First-principles data

Crystal & Space group & Method & Remark & Highest optical phonon frequency at Γ [1/cm] \\
\hline
VTaSi$_4$ & Amm2 & SevenNet-l3i5 (machine-learned potential) & without LO-TO splitting & 454 \\
Be3NBi & Pmmm & PET-OMat-S (machine-learned potential) & without LO-TO splitting & 845 \\
Cd$_3$Mg$_3$SSe$_5$ & P3m1 & DFT-PBEsol & without LO-TO splitting & 359 \\
γ′-Ni3Al & Pm-3m & PET-OMat-S (machine-learned potential) & without LO-TO splitting & 331 \\